| compound | symmetry | system | theory | remark | result |
|---|---|---|---|---|---|
| intermetallic TaMoRu5Co | I4mm, tetragonal | - | DFT (r2SCAN) | - | density 12.58 g/cm³; mean distance to the nearest neighbour 2.661 Å; lattice constant a 5.408 Å; lattice constant c 15.19 Å; mean distance from Ta to its 12 nearest neighbours 2.709 Å; mean distance from Mo to its 12 nearest neighbours 2.687 Å |
| intermetallic MgY4AuZn2 | R-3m, rhombohedral | neutral vacant magnesium site, 32-atom cell, chemical potentials of the pure elements | hybrid DFT (HSE06) | doubtful: it includes the strain energy of another functional's geometry | formation energy 1.3 eV |